| Compound | Symmetry | System | observed | Functional | Result |
|---|---|---|---|---|---|
| RbOs2O6 | I4_1/amd, tetragonal | - | - | DFT (PBEsol) | a 7.175 Å; lattice constant c 10.15 Å |
| NbW | Cmmm, orthorhombic | (010) facet, slab thickness = 11.2 Å | - | DFT-LDA | surface formation energy 3.03 J m⁻² |
| Ni2GeSi | Pmc2_1, orthorhombic | - | - | DFT (PBE) | average DOS within approximately ±0.2 eV of the Fermi level 0.275 states/eV per atom |
| zinc-blende CdSe | F-43m | (110) surface, 4.3 Å film | CdSe (wurtzite, P63mc): electron affinity 4.95 eV (300 K) | HSE06@PBE | CBM depth below vacuum 3.56 eV |